Computed values

trigonal Nd6Ge2RuS14 [#143] / DFT-r2SCAN / density 5.01 g/cm³ / energy above competing phases 1 meV/atom
CsSe3S3 [P-1] / r2SCAN+rVV10 / shear modulus 5 GPa / Young's modulus 12 GPa
orthorhombic Sr3In [#62], (010) surface plane / DFT-r2SCAN (remark: on (010), with the saddle 0.28 eV below the gas) / barrier to splitting gaseous N2 in r2SCAN 0.00 eV
α-Al4SiC4 / HSE06 with spin-orbit coupling / excess of the least direct gap over the band gap by HSE06 with spin-orbit coupling 1.18 eV / narrowing of HSE06's band gap by spin-orbit coupling 0.01 eV
NaZr2N3 [C2/m] / DFT-r2SCAN / density 5.53 g/cm³ / energy above competing phases 44 meV/atom / cohesive energy 6.02 eV/atom
cubic ordered InAs0.125P0.875 [#216] / r2SCAN+rVV10 / density 4.87 g/cm³ / energy above competing phases 2 meV/atom / cohesive energy 3.42 eV/atom
tetragonal CdZn2F6 [#136] / DD-RSH-CAM with spin-orbit coupling / calculated band gap 9.51 eV
orthorhombic LaScS3 [#62] / DFT-HSE06 / net magnetic moment 0.00 μB per atom
orthorhombic Ba4Mn2O7 [#64] / DFT-r2SCAN / net magnetic moment 0.00 μB per atom
rhombohedral Ca15HfSn16O48 [#146] / B3LYP / calculated band gap with spin-orbit coupling 1.99 eV / density 5.22 g/cm³ / energy above competing phases 45 meV/atom
cubic ordered Mg0.25Zn0.75S [#215], (331) surface plane / r2SCAN+rVV10 (remark: may be polar) / surface energy 0.90 J/m²
monoclinic NaMg15Zn16HTe31 [#8] / HSEsol / net magnetic moment 0.00 μB per atom
Cd5Ga6O14 [Cmc21] / DFT-HSE06 / calculated least direct gap 2.77 eV
monoclinic SrMnO4 [#14] / DFT-r2SCAN / volume 14.2 Å³ per atom
BiO2 [C2/c] / DFT-r2SCAN / elongation of the equilibrium shape 1.25 / flatness of the equilibrium shape 1.05 / share of the equilibrium shape on its main form of face 32 % / mean surface energy of the equilibrium shape 0.73 J/m² / formation energy of a 5 nm particle -1.015 eV per atom / sphericity of the equilibrium shape 0.92
rhombohedral Si2O3Cl2 [#148] / r2SCAN+rVV10 / volume 19.0 Å³ per atom
monoclinic VAl4 [#8] / DFT-r2SCAN / largest atomic moment 1.25 μB / magnetisation 0.00 T / size of the spin polarisation at Fermi level 0.00 %
Pd2GaGe [P21/m] / DFT-r2SCAN / volume 15.9 Å³ per atom
hexagonal HgF2 [#186], (11-20) surface plane / band alignment in G0W0 (on r2SCAN's bands) (remark: a learned potential puts a cut that couldn't be used 0.15 J/m² lower) / ionisation energy by G0W0 8.88 eV / electron affinity by G0W0 at the most stable face 5.58 eV
triclinic Gd4LuSc3O12 [#2] / DFT-HSE06 / calculated least direct gap 5.47 eV / calculated band gap with spin-orbit coupling 5.40 eV
tetragonal MgZr [#129] / DFT-r2SCAN / density 4.17 g/cm³ / cohesive energy 3.72 eV/atom / states at Fermi level 0.591 per eV per atom
Li6Ti12Cu2B32Br [R-3m] / DFT-r2SCAN / density 3.62 g/cm³ / cohesive energy 5.99 eV/atom / states at Fermi level 0.115 per eV per atom
orthorhombic Na3Pt4Ga7 [#71] / a learned potential, on a structure that the potential relaxed and DFT didn't / volume by a learned potential, on a structure that it relaxed and DFT didn't 18.07 Å³ per atom / formation energy by a learned potential, on a structure that it relaxed and DFT didn't -0.466 eV per atom / energy above rivals by a learned potential, on a structure that it relaxed and DFT didn't 51 meV per atom
monoclinic Al2TiO5 [#9], (31-1) surface plane / DFT-r2SCAN / surface energy 1.58 J/m²